trigonal sodium thallium zinc phosphide NaTlZn2P2 (space group P-3m1) was studied in PET-OMat-S (machine-learned potential), where its enthalpy of formation equals -0.3 eV per atom.

Within GGA-PBEsol, cubic cobalt aluminum silicide Co2AlSi (space group Fm-3m) (FM ordering) is found to have an enthalpy of formation of -0.6 eV per atom.

tetragonal MgPdBN (space group P4/nmm) was studied in r²SCAN, where its enthalpy of formation equals -0.7 eV per atom.

orthorhombic Sc-Cu-Pd compound Sc4Cu3Pd (space group Cmmm) was studied in r²SCAN, where its enthalpy of formation equals -0.4 eV per atom.

Within PET-OMAD-S (machine-learned potential), cubic SbSe2 (space group Pa-3) (remark: doubtful: it includes the strain energy of another functional's geometry) is found to have an enthalpy of formation of 0.0 eV per atom.

triclinic Ti4Se6TeS (space group P1) was studied in r2SCAN+D3(BJ), where its enthalpy of formation equals -1.3 eV per atom.

tetragonal W-Ru-Zn compound WRu2Zn (space group P4/mmm) was studied in r²SCAN, where its enthalpy of formation equals -0.1 eV per atom.

rhombohedral SrBiSbB2O7 (space group R3) was studied in SCAN (remark: doubtful: it includes the strain energy of another functional's geometry), where its enthalpy of formation equals -2.2 eV per atom.

tetragonal Li-Mn-Pd compound Li4MnPd5 (space group P4/mmm) was studied in HSE (remark: not the ground state), where its enthalpy of formation equals -0.6 eV per atom.

Within MACE-MPA-0 (machine-learned potential), cubic SiSe (silicon monoselenide) (space group F-43m) (remark: doubtful: it includes the strain energy of another functional's geometry) is found to have an enthalpy of formation of 0.4 eV per atom.

monoclinic YScGe2O7 (space group C2) was studied in GGA-PBEsol, where its enthalpy of formation equals -2.7 eV per atom.

tetragonal Fe-Pd-Al compound FePd2Al3 (space group P4/mmm) was studied in GGA-PBEsol, where its enthalpy of formation equals -0.7 eV per atom.